Simulation summary

compound & symmetry & system & method & remark & result \\
\hline
C$_5$H$_4$N$_2$O$_3$S$_2$ & P$\bar{1}$ & pressure: 0.5 GPa & LDA & - & calculated band gap 2.00 eV \\
Sc$_3$ZrPd$_2$ & P4/mmm & - & MACE-MPA-0 (machine-learned potential) & - & lowest zone-center optical phonon frequency (negative if imaginary) 72.56 1/cm \\
Zr$_5$Au$_3$ & P4/mmm & - & rev-vdW-DF2 & - & average DOS within approximately ±0.2 eV of the Fermi level 0.772 states/eV per atom \\
NaCaTlGe & F$\bar{4}$3m & - & HSE06 & doubtful: the gap is so narrow that the bands may be crossed or inverted & calculated band gap 0.06 eV \\
K$_2$CdSnI$_6$ & R3 & - & GLLB-SC & - & m$_h$* (harmonic average over directions) 0.796 m₀ \\
Rh$_4$Zn$_3$As & I4/mmm & in the Rh$_4$Zn$_3$Sb lattice & optB88-vdW & - & calculated band gap 0.00 eV \\
SnCdSSe & P2/m & - & r2SCAN & - & E$_{onset}$ (α = 10 μm⁻¹) 1.496 eV; refractive index n (λ = 589 nm) 4.017; extinction coefficient k at 193 nm 1.837 \\
Ba2MgP2 & Cmc21 & - & PET-MAD-S 1.6 (machine-learned potential) & - & VRH shear modulus G 24.63 GPa; aggregate Young's modulus Y (VRH) 61.10 GPa; VRH Poisson's ratio 0.240; polycrystalline longitudinal elastic wave velocity v$_l$ 4.290 km s⁻¹; aggregate shear-wave velocity V$_S$ 2.508 km s⁻¹; Debye temperature from elastic constants 264.7 K \\
NaLuRhSb & F$\bar{4}$3m & - & PBEsol & - & volume per atom 18.6 Å³/atom \\
ZrNiZnSi$_2$ & I$\bar{4}$m2 & - & TM & - & volume per atom 14.2 Å³/atom \\
Pb5SnSe6 & P-3m1 & +1% biaxial strain in the (11-20) plane & r2SCAN & - & E$_{strained}$ − E$_{unstrained}$ 1.719 meV atom⁻¹; mean in-plane normal stress in the tension-positive convention 0.951 GPa \\
TiCo$_5$Al$_4$ & P4/mmm & +1% uniaxial strain parallel to [110] & SevenNet-l3i5 (machine-learned potential) & - & volume per atom 12.0 Å³/atom \\